TPSS gives 8H-zinc sulphide (-1.5% biaxial strain in the (10-10) plane) a calculated bandgap of 2.27 eV. When unstrained ZnS (8H, P63mc) is measured, the band gap is 3.83 eV.
PBEsol gives Fe3CoNi2 (space group P4/mmm) (+2% biaxial strain in the (001) plane, other dimensions held) a calculated bandgap of 0.00 eV.